First-principles data

1. VPd (P4/mmm): HSE06 calculated band-gap energy 0.00 eV
2. Au2Zn3 (P-3m1): PBEsol density of states within about 0.4 eV of the Fermi energy 0.329 states/eV per atom